Relaxed structures from a DFT study of these cases:
- an O vacancy with added 2 H near the interface of SiO2 on Si(001) (model 3)
- an O vacancy near the interface of SiO2 on Si(001) (model 3)

They can include metastable forms and reference structures, such as a clean host or a free molecule. Learned potentials proposed many of the starting structures, and made any amorphous part.

A periodic cell (H8O68Si133, charge +2), relaxed in r2SCAN:
209
Lattice="10.8886 0 0 0 10.8886 0 0.5359 0.1607 30.0152" pbc="T T T"
O 2.811 8.194 0.085
O 8.306 2.704 0.204
Si 4.449 4.11 0.603
Si 1.658 7.105 0.569
Si 3.936 9.309 0.584
Si 1.308 1.292 0.696
Si 7.252 1.549 0.745
Si 9.419 3.779 0.792
Si 7.461 7.373 0.759
Si 9.136 9.103 0.754
Si 2.845 5.418 1.802
Si 2.848 0.033 1.943
Si 5.581 8.216 1.918
Si 5.69 2.762 2.04
Si 8.334 5.517 1.96
Si 0.104 8.209 1.95
Si 0.05 2.632 2.132
Si 8.302 10.851 2.094
Si 4.23 6.77 3.243
Si 4.237 1.385 3.316
Si 1.507 4.093 3.287
Si 1.471 9.57 3.329
Si 6.995 4.161 3.389
Si 9.729 6.793 3.366
Si 6.843 9.567 3.4
Si 9.644 1.284 3.498
Si 2.865 8.158 4.627
Si 2.866 2.744 4.676
Si 0.185 5.437 4.721
Si 5.568 5.473 4.708
Si 8.291 8.171 4.682
Si 5.542 0.046 4.761
Si 8.308 2.744 4.754
Si 0.159 10.858 4.797
Si 1.516 1.382 6.084
Si 6.93 1.398 6.108
Si 4.221 4.1 6.068
Si 9.7 4.083 6.093
Si 1.535 6.82 6.061
Si 6.942 6.826 6.076
Si 4.186 9.522 6.061
Si 9.645 9.505 6.1
Si 8.315 5.449 7.427
Si 2.878 5.464 7.447
Si 0.145 8.154 7.434
Si 5.574 8.19 7.436
Si 2.851 10.892 7.441
Si 0.155 2.723 7.464
Si 5.577 2.757 7.455
Si 8.303 10.905 7.452
Si 4.214 1.38 8.788
Si 9.668 1.368 8.835
Si 1.522 4.088 8.81
Si 6.96 4.103 8.817
Si 4.236 6.826 8.829
Si 9.683 6.793 8.797
Si 1.486 9.532 8.806
Si 6.926 9.555 8.811
Si 8.303 8.161 10.127
Si 2.887 2.735 10.178
Si 8.306 2.74 10.203
Si 11.043 5.433 10.164
Si 5.613 5.464 10.187
Si 2.858 8.194 10.185
Si 5.561 10.938 10.162
Si 11.032 10.885 10.189
Si 1.534 1.363 11.533
Si 1.518 6.78 11.53
Si 6.979 6.827 11.549
Si 9.636 9.502 11.506
Si 4.208 9.597 11.541
Si 6.891 1.403 11.557
Si 4.26 4.095 11.552
Si 9.697 4.097 11.561
Si 10.977 8.097 12.845
Si 5.6 8.236 12.843
Si 8.227 10.849 12.827
Si 11.081 2.718 12.883
Si 2.926 5.46 12.912
Si 8.342 5.467 12.937
Si 5.577 2.777 13.004
Si 2.869 10.937 12.972
Si 9.614 1.317 14.084
Si 1.445 9.444 14.149
Si 4.299 6.904 14.232
Si 1.59 4.063 14.259
Si 6.902 9.543 14.296
Si 4.22 1.422 14.418
Si 6.991 4.163 14.355
Si 9.686 6.802 14.354
Si 10.903 10.765 15.407
Si 8.397 2.685 15.548
Si 11.122 5.399 15.62
Si 2.823 8.182 15.55
Si 5.784 5.751 15.676
Si 8.303 8.22 15.679
Si 5.604 10.927 15.734
Si 3.073 2.989 15.805
O 1.085 0.913 16.105
Si 10.113 3.665 16.817
Si 4.242 4.647 16.921
Si 1.809 6.565 16.922
Si 4.008 9.637 16.926
Si 7.298 1.188 16.976
Si 9.428 9.793 16.955
Si 0.837 2.026 17.249
O 2.351 2.619 17.303
Si 6.943 7.136 17.277
O 3.042 5.633 17.492
O 8.37 10.938 17.51
H 3.119 10.539 17.715
H 9.682 4.046 18.181
O 5.05 4.068 18.232
O 6.825 2.064 18.296
O 1.079 7.201 18.254
O 10.006 9.033 18.319
Si 5.4 8.516 18.383
O 0.34 1.177 18.558
Si 6.34 3.451 18.961
Si 10.642 7.706 18.993
O 7.56 4.53 19.131
O 9.564 6.491 19.131
Si 7.978 6.104 19.222
O 6.01 9.767 19.304
O 4.816 7.475 19.593
Si 10.963 1.205 20.127
O 9.391 1.035 20.538
O 5.858 3.126 20.469
O 11.116 8.148 20.506
O 0.656 2.588 20.694
Si 5.742 10.34 20.781
O 0.817 10.796 20.804
O 4.793 0.742 20.897
O 7.679 6.492 20.871
O 3.273 2.853 21.096
Si 4.54 7.692 21.143
Si 4.767 2.306 21.305
O 1.654 4.897 21.421
Si 11.109 9.453 21.432
O 7.162 10.672 21.452
Si 1.793 3.264 21.597
O 3.045 7.249 21.558
O 4.997 9.145 21.637
Si 8.672 0.208 21.721
O 9.537 9.693 21.925
O 5.472 6.613 22.155
Si 2.296 6.034 22.331
Si 7.157 6.142 22.349
H 4.779 5.995 22.618
O 5.237 2.545 22.848
O 7.039 4.583 22.752
O 0.961 9.114 22.843
O 8.728 1.03 23.093
O 1.48 2.787 23.101
O 3.559 5.34 23.141
H 9.498 8.597 23.061
O 1.229 6.581 23.424
Si 6.225 3.499 23.692
O 9.765 7.856 23.728
H 1.951 3.136 23.865
Si 0.615 7.979 23.921
Si 8.318 7.107 24.421
Si 8.072 1.21 24.559
O 7.22 2.59 24.557
O 5.352 4.433 24.686
Si 3.895 5.109 24.745
O 7.12 10.803 24.859
O 2.707 4.17 25.274
O 8.839 5.869 25.307
O 3.966 6.589 25.346
O 7.755 8.318 25.327
O 0.943 8.358 25.418
H 2.497 10.343 25.496
O 9.299 1.367 25.583
O 5.307 8.855 25.745
Si 6.774 9.556 25.853
O 0.735 2.67 26.162
Si 1.895 9.336 26.377
Si 4.422 7.685 26.47
Si 2.015 3.538 26.628
Si 10.124 2.249 26.666
O 9.309 3.653 26.848
Si 8.976 5.241 26.856
O 3.063 8.384 27
O 3.139 2.603 27.293
O 6.939 10.144 27.349
O 5.277 4.159 27.358
O 0.959 10.033 27.466
O 1.626 4.788 27.552
O 7.548 5.495 27.55
O 10.196 6.052 27.557
O 5.281 6.847 27.554
O 5.407 1.433 27.681
O 10.3 1.272 27.94
Si 4.595 2.803 27.984
Si 6.004 5.459 28.042
Si 6.169 0.205 28.456
Si 0.551 5.547 28.509
Si 10.965 10.815 28.594
O 1.349 6.739 29.243
O 9.878 9.775 29.184
O 5.103 10.154 29.227
H 7.732 7.29 29.332
O 7.233 0.895 29.438
O 10.819 4.464 29.512
O 4.455 3.108 29.558
O 5.864 5.307 29.643
H 2.368 2.39 29.711
O 0.995 0.337 29.84

A periodic cell (H8O68Si133, charge +2), relaxed in r2SCAN:
209
Lattice="10.8886 0 0 0 10.8886 0 0.5359 0.1607 30.0152" pbc="T T T"
O 2.781 8.193 0.081
O 8.292 2.711 0.206
Si 4.381 4.113 0.644
Si 1.62 7.108 0.559
Si 3.903 9.303 0.599
Si 1.283 1.272 0.705
Si 9.115 9.092 0.739
Si 7.232 1.568 0.758
Si 9.406 3.788 0.789
Si 7.434 7.372 0.763
Si 2.794 5.427 1.824
Si 5.556 8.213 1.924
Si 2.829 0.029 1.957
Si 5.661 2.767 2.05
Si 8.315 5.518 1.962
Si 0.076 8.208 1.951
Si 0.039 2.64 2.127
Si 8.286 10.851 2.078
Si 4.205 6.77 3.25
Si 4.22 1.381 3.327
Si 1.479 4.093 3.306
Si 1.448 9.566 3.334
Si 6.974 4.163 3.392
Si 9.709 6.79 3.37
Si 6.829 9.569 3.396
Si 9.63 1.283 3.486
Si 2.846 8.159 4.634
Si 2.849 2.744 4.683
Si 8.293 2.742 4.75
Si 0.16 5.438 4.733
Si 5.549 5.475 4.712
Si 8.274 8.172 4.682
Si 5.531 0.043 4.765
Si 0.139 10.86 4.796
Si 1.5 1.38 6.086
Si 6.919 1.397 6.109
Si 4.207 4.099 6.072
Si 9.68 4.079 6.097
Si 1.519 6.819 6.067
Si 6.927 6.827 6.077
Si 4.173 9.521 6.064
Si 9.63 9.505 6.101
Si 8.3 5.449 7.429
Si 0.132 8.156 7.435
Si 5.562 8.19 7.439
Si 2.84 10.893 7.442
Si 0.142 2.722 7.466
Si 5.567 2.756 7.455
Si 2.866 5.463 7.451
Si 8.291 10.905 7.454
Si 4.206 1.379 8.788
Si 9.659 1.365 8.837
Si 1.512 4.085 8.812
Si 6.95 4.101 8.819
Si 4.227 6.824 8.83
Si 9.673 6.791 8.797
Si 1.478 9.531 8.807
Si 6.917 9.554 8.813
Si 8.296 8.16 10.128
Si 2.881 2.734 10.179
Si 8.3 2.74 10.202
Si 11.036 5.433 10.163
Si 5.605 5.463 10.188
Si 2.851 8.194 10.184
Si 5.554 10.938 10.163
Si 11.026 10.884 10.191
Si 1.531 1.361 11.534
Si 1.515 6.778 11.528
Si 6.975 6.824 11.549
Si 9.633 9.499 11.506
Si 4.203 9.595 11.54
Si 6.888 1.402 11.556
Si 4.256 4.093 11.553
Si 9.692 4.095 11.56
Si 10.978 8.095 12.844
Si 5.597 8.235 12.841
Si 8.226 10.849 12.825
Si 11.079 2.719 12.882
Si 2.923 5.46 12.911
Si 8.341 5.465 12.936
Si 5.578 2.778 13.004
Si 2.868 10.935 12.971
Si 9.615 1.316 14.082
Si 1.448 9.441 14.149
Si 4.299 6.902 14.232
Si 1.59 4.062 14.258
Si 6.903 9.539 14.29
Si 4.222 1.419 14.414
Si 6.993 4.163 14.358
Si 9.691 6.796 14.351
Si 10.909 10.767 15.404
Si 8.403 2.683 15.548
Si 11.126 5.395 15.624
Si 2.826 8.179 15.553
Si 5.789 5.756 15.676
Si 8.313 8.221 15.666
Si 5.607 10.922 15.727
Si 3.08 2.989 15.798
O 1.096 0.916 16.092
Si 10.124 3.654 16.819
Si 4.249 4.646 16.917
Si 1.813 6.564 16.929
Si 4.016 9.633 16.926
Si 9.439 9.789 16.949
Si 7.303 1.18 16.967
Si 0.852 2.017 17.251
O 2.364 2.617 17.295
Si 6.962 7.141 17.269
O 3.048 5.63 17.49
O 8.376 10.93 17.5
H 3.13 10.538 17.715
H 9.694 4.036 18.182
O 5.057 4.061 18.222
O 6.821 2.052 18.283
O 1.091 7.197 18.26
O 10.014 9.02 18.3
Si 5.436 8.537 18.378
O 0.371 1.162 18.556
Si 6.349 3.443 18.947
Si 10.654 7.708 19.004
O 7.571 4.52 19.102
O 9.578 6.483 19.119
Si 7.998 6.091 19.205
O 6.032 9.808 19.28
O 4.889 7.498 19.603
Si 10.968 1.239 20.126
O 9.378 1.196 20.499
O 5.874 3.122 20.458
O 11.116 8.156 20.506
O 0.702 2.632 20.637
Si 5.723 10.424 20.733
O 4.684 0.765 20.809
O 0.744 10.814 20.838
O 7.696 6.45 20.863
O 3.293 2.95 21.1
Si 4.603 7.742 21.147
Si 4.753 2.316 21.27
O 1.665 4.963 21.435
Si 10.969 9.464 21.435
O 7.085 10.944 21.392
O 3.113 7.29 21.549
Si 8.648 0.289 21.622
Si 1.796 3.324 21.574
O 5.064 9.199 21.627
O 9.382 9.733 21.685
O 5.517 6.661 22.187
Si 2.351 6.09 22.33
Si 7.161 6.114 22.329
H 4.801 6.032 22.633
O 5.252 2.488 22.817
O 7.014 4.569 22.766
O 0.771 9.147 22.871
O 8.791 1.016 23.059
O 1.458 2.823 23.067
O 3.627 5.355 23.116
O 1.376 6.661 23.466
Si 6.219 3.443 23.678
H 1.911 3.178 23.838
Si 0.564 7.976 23.948
O 9.872 7.555 23.966
Si 8.46 6.94 24.374
Si 8.128 1.183 24.504
O 7.233 2.534 24.528
O 5.328 4.324 24.704
Si 3.908 5.071 24.721
O 7.196 10.741 24.821
O 2.676 4.181 25.24
O 8.604 5.705 25.389
O 4.02 6.532 25.362
O 1.01 8.431 25.418
H 2.541 10.449 25.533
O 9.313 1.322 25.58
O 7.99 8.319 25.599
O 5.468 8.726 25.632
Si 6.79 9.606 25.883
O 0.708 2.68 26.149
H 8.777 8.42 26.167
Si 4.495 7.651 26.434
Si 1.968 9.38 26.358
Si 1.985 3.559 26.597
Si 10.127 2.2 26.674
O 9.272 3.565 26.923
Si 8.91 5.14 26.926
O 3.192 8.452 26.933
O 3.102 2.63 27.283
O 5.231 4.186 27.397
O 6.882 10.195 27.362
O 1.596 4.809 27.523
O 10.148 6.02 27.521
O 1.055 10.005 27.523
O 5.345 6.868 27.561
O 5.351 1.46 27.71
O 7.547 5.404 27.727
O 10.337 1.21 27.93
Si 4.537 2.833 28.007
Si 5.978 5.457 28.107
Si 6.113 0.248 28.494
Si 0.52 5.554 28.487
Si 10.997 10.764 28.609
O 9.884 9.714 29.146
O 1.312 6.752 29.221
O 5.071 10.168 29.247
H 7.699 7.297 29.336
O 7.205 0.921 29.447
O 10.795 4.475 29.499
O 4.384 3.125 29.582
H 2.317 2.316 29.659
O 5.773 5.339 29.7
O 0.937 0.29 29.914

A periodic cell (H8O68Si133, charge +2), relaxed in r2SCAN:
209
Lattice="10.8886 0 0 0 10.8886 0 0.5359 0.1607 30.0152" pbc="T T T"
O 2.787 8.18 0.097
O 8.298 2.698 0.216
Si 4.382 4.108 0.634
Si 1.624 7.097 0.571
Si 3.91 9.29 0.611
Si 1.286 1.266 0.712
Si 9.12 9.084 0.749
Si 7.234 1.555 0.761
Si 9.409 3.776 0.802
Si 7.438 7.362 0.775
Si 2.796 5.413 1.832
Si 5.56 8.199 1.939
Si 2.831 0.019 1.964
Si 5.664 2.764 2.049
Si 8.318 5.506 1.974
Si 0.08 8.198 1.963
Si 0.039 2.625 2.141
Si 8.286 10.84 2.088
Si 4.225 1.374 3.33
Si 1.482 4.08 3.315
Si 4.207 6.755 3.261
Si 1.453 9.555 3.345
Si 6.977 4.151 3.402
Si 9.713 6.78 3.381
Si 6.832 9.557 3.408
Si 9.63 1.27 3.5
Si 2.85 8.147 4.644
Si 2.854 2.732 4.692
Si 0.165 5.426 4.743
Si 5.553 5.461 4.724
Si 8.278 8.161 4.694
Si 5.534 0.035 4.773
Si 8.294 2.73 4.762
Si 0.143 10.848 4.808
Si 1.505 1.368 6.097
Si 6.922 1.384 6.121
Si 4.211 4.085 6.084
Si 9.684 4.067 6.108
Si 1.524 6.806 6.079
Si 6.931 6.814 6.089
Si 4.178 9.509 6.074
Si 9.635 9.492 6.113
Si 8.305 5.436 7.441
Si 0.138 8.143 7.448
Si 0.147 2.709 7.478
Si 5.571 2.742 7.469
Si 2.871 5.45 7.463
Si 5.567 8.178 7.451
Si 2.844 10.88 7.454
Si 8.296 10.892 7.466
Si 4.21 1.365 8.803
Si 9.665 1.353 8.849
Si 1.517 4.072 8.825
Si 6.955 4.088 8.832
Si 4.233 6.81 8.843
Si 9.679 6.779 8.811
Si 1.483 9.518 8.821
Si 6.923 9.54 8.826
Si 8.303 8.147 10.143
Si 2.885 2.721 10.194
Si 8.305 2.727 10.215
Si 5.611 5.449 10.203
Si 11.042 5.42 10.178
Si 2.857 8.18 10.197
Si 5.56 10.923 10.177
Si 11.031 10.872 10.205
Si 1.522 6.764 11.543
Si 9.64 9.486 11.523
Si 1.535 1.347 11.55
Si 6.894 1.388 11.57
Si 4.263 4.077 11.569
Si 9.697 4.083 11.573
Si 6.982 6.809 11.564
Si 4.21 9.579 11.555
Si 8.231 10.836 12.842
Si 11.082 2.708 12.897
Si 2.933 5.446 12.928
Si 10.987 8.082 12.86
Si 5.605 8.218 12.857
Si 5.584 2.761 13.021
Si 8.349 5.452 12.953
Si 2.875 10.919 12.984
Si 9.62 1.304 14.098
Si 1.461 9.424 14.165
Si 1.593 4.053 14.272
Si 4.31 6.885 14.252
Si 6.909 9.524 14.307
Si 4.23 1.398 14.431
Si 6.999 4.148 14.375
Si 9.698 6.785 14.368
Si 10.921 10.755 15.412
Si 8.408 2.671 15.57
Si 11.135 5.39 15.644
Si 2.841 8.165 15.572
Si 5.807 5.745 15.704
Si 8.318 8.207 15.683
Si 3.08 2.967 15.804
Si 5.601 10.89 15.753
O 1.108 0.901 16.106
Si 10.138 3.643 16.831
Si 4.243 4.631 16.913
Si 1.827 6.557 16.949
Si 7.309 1.145 16.97
Si 4.026 9.596 16.975
Si 9.454 9.776 16.953
Si 0.86 2.003 17.263
O 2.374 2.603 17.308
Si 6.973 7.139 17.3
O 3.058 5.611 17.508
O 8.392 10.919 17.512
H 3.13 10.514 17.737
O 5.045 4.014 18.239
H 9.725 4.019 18.201
O 6.825 2.017 18.32
O 1.128 7.209 18.279
O 10.04 9.018 18.299
Si 5.451 8.515 18.448
O 0.366 1.158 18.567
Si 6.409 3.464 18.838
Si 10.688 7.719 19.017
O 7.607 4.511 19.079
O 9.621 6.484 19.11
Si 8.043 6.107 19.227
O 6.076 9.836 19.263
O 4.981 7.518 19.708
Si 10.965 1.28 20.137
O 9.373 1.262 20.513
O 5.946 3.219 20.492
O 11.128 8.193 20.513
O 4.72 0.878 20.646
O 0.71 2.687 20.597
Si 5.72 10.477 20.693
O 7.766 6.363 20.871
O 0.726 10.862 20.869
O 3.293 3.042 20.992
H 6.47 3.764 21.143
Si 4.677 2.341 21.272
O 1.658 5.063 21.323
Si 4.691 7.782 21.277
O 7.061 0.158 21.369
Si 10.949 9.498 21.441
Si 1.787 3.443 21.508
Si 8.635 0.326 21.612
O 3.169 7.346 21.594
O 4.973 9.35 21.597
O 9.348 9.761 21.627
Si 2.391 6.122 22.302
Si 7.105 6.186 22.334
O 5.677 6.931 22.282
O 6.904 4.546 22.608
O 5.222 2.512 22.779
O 0.711 9.193 22.892
O 1.507 2.919 23.004
O 8.787 1.014 23.065
O 3.505 5.23 23.082
O 1.361 6.689 23.408
Si 6.176 3.483 23.673
H 1.918 3.32 23.779
Si 0.552 7.977 23.932
O 9.863 7.544 23.967
Si 8.461 6.899 24.359
Si 8.108 1.2 24.503
O 7.21 2.558 24.473
Si 3.869 5.097 24.645
O 5.315 4.363 24.693
O 7.175 10.766 24.834
O 2.693 4.177 25.268
O 3.979 6.559 25.292
O 8.613 5.685 25.4
O 1 8.421 25.409
H 2.523 10.444 25.528
O 9.289 1.36 25.577
O 7.981 8.324 25.572
O 5.46 8.731 25.623
Si 6.784 9.599 25.877
H 8.807 8.477 26.067
O 0.705 2.684 26.159
Si 1.958 9.367 26.349
Si 4.476 7.639 26.388
Si 1.995 3.555 26.605
Si 10.125 2.206 26.683
Si 8.912 5.141 26.944
O 3.186 8.445 26.921
O 9.27 3.566 26.957
O 3.097 2.611 27.302
O 5.257 4.143 27.393
O 6.888 10.176 27.363
O 1.601 4.795 27.546
O 10.151 6.015 27.543
O 5.319 6.83 27.507
O 1.047 9.986 27.521
O 5.346 1.429 27.714
O 7.544 5.413 27.735
O 10.328 1.191 27.921
Si 4.54 2.808 28.009
Si 5.966 5.442 28.086
Si 6.12 0.226 28.496
Si 0.525 5.544 28.501
Si 10.999 10.755 28.606
O 1.314 6.743 29.238
O 9.889 9.709 29.161
H 7.698 7.284 29.35
O 5.087 10.146 29.262
O 7.209 0.909 29.449
O 10.802 4.469 29.52
O 4.396 3.107 29.585
H 2.327 2.329 29.687
O 5.746 5.345 29.682
O 0.948 0.293 29.902

A periodic cell (H8O68Si133, charge +2), relaxed in r2SCAN:
209
Lattice="10.8886 0 0 0 10.8886 0 0.5359 0.1607 30.0152" pbc="T T T"
O 2.807 8.182 0.131
O 8.309 2.701 0.232
Si 4.369 4.08 0.649
Si 1.651 7.099 0.604
Si 3.93 9.298 0.616
Si 1.284 1.25 0.703
Si 7.245 1.552 0.762
Si 9.428 3.757 0.837
Si 7.439 7.361 0.774
Si 9.126 9.072 0.762
Si 2.798 5.401 1.847
Si 5.567 8.199 1.941
Si 2.84 0.028 1.959
Si 8.321 5.507 1.965
Si 0.088 8.201 1.972
Si 5.669 2.755 2.051
Si 8.29 10.837 2.089
Si 0.042 2.594 2.163
Si 4.222 1.382 3.327
Si 1.471 4.079 3.313
Si 4.206 6.757 3.254
Si 1.453 9.572 3.336
Si 6.972 4.16 3.388
Si 9.708 6.787 3.373
Si 6.828 9.566 3.401
Si 9.619 1.261 3.511
Si 2.845 8.157 4.625
Si 2.849 2.743 4.681
Si 8.285 2.741 4.746
Si 0.154 5.433 4.729
Si 5.55 5.471 4.709
Si 8.274 8.173 4.676
Si 5.527 0.043 4.761
Si 0.14 10.851 4.805
Si 1.492 1.389 6.077
Si 6.907 1.403 6.1
Si 4.2 4.104 6.063
Si 9.667 4.086 6.085
Si 1.511 6.824 6.053
Si 6.92 6.833 6.061
Si 4.165 9.524 6.051
Si 9.622 9.505 6.097
Si 11.019 2.736 7.448
Si 5.555 2.764 7.441
Si 2.857 5.474 7.432
Si 8.287 5.461 7.408
Si 5.557 8.197 7.418
Si 11.013 8.16 7.421
Si 2.829 10.899 7.419
Si 8.282 10.915 7.436
Si 4.184 1.39 8.762
Si 9.643 1.387 8.81
Si 1.493 4.106 8.787
Si 6.933 4.122 8.791
Si 4.216 6.84 8.804
Si 9.653 6.806 8.772
Si 1.464 9.547 8.781
Si 6.903 9.568 8.787
Si 5.53 0.06 10.126
Si 2.855 2.748 10.143
Si 11.016 5.457 10.133
Si 2.844 8.217 10.147
Si 8.284 8.181 10.099
Si 8.278 2.765 10.166
Si 5.587 5.479 10.159
Si 11.015 10.913 10.154
Si 1.51 1.383 11.508
Si 6.849 1.433 11.499
Si 4.224 4.107 11.508
Si 9.67 4.12 11.519
Si 1.496 6.816 11.478
Si 6.949 6.855 11.508
Si 9.622 9.54 11.461
Si 4.179 9.621 11.513
Si 11.051 2.746 12.845
Si 2.889 5.485 12.845
Si 11 8.172 12.792
Si 5.569 8.259 12.804
Si 8.191 10.892 12.751
Si 8.318 5.496 12.878
Si 2.851 0.079 12.951
Si 5.519 2.772 12.956
Si 9.58 1.336 14.026
Si 1.576 4.084 14.209
Si 6.933 4.177 14.248
Si 4.24 6.92 14.164
Si 9.685 6.872 14.232
Si 1.445 9.502 14.163
Si 6.871 9.61 14.216
Si 4.176 1.438 14.427
Si 10.872 10.832 15.387
Si 8.305 2.7 15.459
Si 11.142 5.514 15.508
Si 2.839 8.216 15.541
Si 8.329 8.313 15.516
Si 5.705 5.723 15.555
Si 5.583 10.935 15.722
Si 3.013 3.022 15.804
O 0.959 1.071 16.089
Si 10.064 3.761 16.552
Si 4.208 4.664 16.913
Si 1.808 6.621 16.909
Si 9.404 9.84 16.904
Si 7.259 1.219 16.96
Si 7.018 7.077 16.97
Si 4.14 9.522 16.971
Si 0.748 2.122 17.295
O 2.252 2.727 17.307
O 8.352 0.096 17.465
O 3.024 5.672 17.474
H 9.359 4.516 17.778
H 3.276 10.384 17.836
O 4.999 4.07 18.228
O 1.051 7.244 18.221
O 9.978 9.06 18.24
O 6.803 2.11 18.277
Si 8.353 5.712 18.329
Si 5.609 8.406 18.438
O 11.113 1.276 18.565
Si 6.294 3.481 18.961
Si 10.623 7.771 18.969
O 7.481 4.604 19.129
O 9.526 6.544 19.066
O 6.144 9.768 19.234
O 5.165 7.392 19.67
Si 10.926 1.299 20.167
O 5.901 3.184 20.513
O 11.034 8.186 20.48
O 4.723 0.79 20.643
O 9.351 1.293 20.578
O 0.722 2.673 20.63
Si 5.746 10.417 20.672
O 0.695 10.832 20.795
O 3.297 2.926 21.064
Si 4.742 2.288 21.249
Si 4.829 7.658 21.242
O 1.718 5.014 21.323
O 7.06 0.135 21.358
Si 10.915 9.495 21.436
O 8.259 6.326 21.502
O 3.297 7.231 21.518
O 5.06 9.233 21.547
Si 1.821 3.395 21.556
H 9.199 6.48 21.634
O 9.329 9.777 21.648
Si 8.611 0.338 21.666
H 6.879 4.15 21.821
O 5.825 6.818 22.236
Si 2.451 6.087 22.289
O 5.236 2.385 22.805
O 6.931 4.462 22.76
Si 7.246 6.271 22.761
O 0.689 9.169 22.865
O 8.742 1.023 23.113
O 1.469 2.92 23.05
O 3.535 5.208 23.119
O 1.394 6.713 23.329
H 1.876 3.313 23.832
Si 6.107 3.305 23.79
Si 0.542 7.952 23.927
O 9.871 7.48 23.99
Si 8.113 1.119 24.593
O 7.16 2.45 24.613
O 5.28 4.271 24.741
Si 3.87 5.08 24.688
Si 8.49 7.031 24.713
O 7.231 10.677 24.901
O 2.667 4.193 25.3
O 4.056 6.536 25.316
O 1.055 8.39 25.377
O 8.716 5.663 25.544
O 9.324 1.355 25.613
O 7.936 8.248 25.632
H 2.591 10.389 25.592
O 5.428 8.774 25.741
Si 6.884 9.47 25.944
O 0.721 2.674 26.205
Si 4.5 7.626 26.441
Si 1.98 9.306 26.372
Si 2.012 3.539 26.645
Si 10.146 2.185 26.736
O 3.157 8.344 26.979
O 9.301 3.53 27.073
Si 8.951 5.112 27.068
O 3.134 2.589 27.298
O 5.29 4.123 27.431
O 6.947 10.138 27.415
O 1.053 9.93 27.531
O 1.648 4.767 27.611
O 5.343 6.803 27.554
O 5.381 1.411 27.724
O 10.179 5.976 27.693
O 7.573 5.367 27.852
O 10.363 1.16 27.962
Si 4.57 2.781 28.022
Si 5.988 5.422 28.135
Si 6.158 0.196 28.489
Si 0.581 5.509 28.578
Si 11.02 10.707 28.614
O 9.901 9.687 29.189
O 1.36 6.729 29.285
O 5.1 10.148 29.275
H 7.686 7.301 29.352
O 7.22 0.902 29.467
O 4.393 3.077 29.601
O 10.911 4.422 29.617
H 2.294 2.332 29.679
O 5.731 5.333 29.729
O 0.984 0.241 29.912
